TaMoN2 in P-3m1 by PBEsol -> unit-cell parameter a 2.864 Å, cell length c 5.731 Å, ρ_calc 12.44 g/cc, mean nearest-neighbour (NN) spacing 2.183 Å, minimum distance between any two atoms 2.179 Å
trigonal MgAl2SiO6 in P-3m1, neutral Mg-on-Si antisite, 40-atom supercell, elemental reference states by r²SCAN+D4 (remark: doubtful: it includes the strain energy of another functional's geometry) -> formation energy 2.3 eV